Simulation summary

1. hexagonal-diamond Ge (No. 194), +1% uniaxial strain along [11-20]: rev-vdW-DF2 lowest q = 0 optical phonon frequency ν_opt (minus sign if imaginary) 47.27 cm^-1
2. PTa (No. 187), on the lattice of MoP: rSCAN density of states within about 0.2 eV of the Fermi energy 0.140 states/eV per atom
3. MgZnF4 (Cmmm): GW (G₀W₀@PBE) calculated Eg 8.80 eV
4. MoSe₂TaTe₂ (No. 156): PBE+D3(BJ) ΔHf -0.49 eV per atom
5. Ga5P3As2 (R3m), -2.25% biaxial strain in the (0001) plane: vdW-DF2 mean atomic volume 23.2 Å³ per atom
6. Ag₃Au (No. 65), +3% uniaxial strain along [001], other dimensions held: DFT (LDA) density of states within about 0.2 eV of the Fermi energy 0.289 states/eV per atom
7. ordered Sn₀.₅Ge₀.₅O₂ (No. 31), -1.6% biaxial strain in the (001) plane: DFT (PBE) E(ε) − E(0) 5.470 meV per atom, mean in-plane normal stress in the tension-positive convention -4.696 GPa
8. LiMo₃S₆ (No. 164), at 3 GPa: PBE+D3(BJ) mean atomic volume 15.2 Å³ per atom